Task: estimate the DFT-r2SCAN result for ThCoSi (space group I41md).
Answer: maximum local moment m$_{max}$ 0.78 Bohr magnetons, magnetization 0.15 T, magnitude of the spin polarization at the Fermi level 1 % and energy gain of the FM state over the most stable alternative spin configuration 10 meV per magnetic atom

Task: estimate the DD-r2SCANH with spin-orbit coupling result for monoclinic GaSbO$_3$ (space group No. 7).
Answer: calculated energy gap 4.20 eV